formula	functional	remark	nearest-neighbour distance to Zn at the saddle point for the most facile hop [angstrom]	adatom height at the transition state of the easiest hop, relative to the clean surface's outermost atom [angstrom]	Bader charge at the saddle point of the lowest-barrier hop [e]	magnitude of the adatom's Hirshfeld spin moment at the transition state of the lowest-barrier hop [μ_B]
single Zn adatom on a monolayer of Zn adopting the in-plane lattice of Cu(100)	r2SCAN+rVV10	the added element's arrangement is assumed	2.50	2.11	0.07	0.00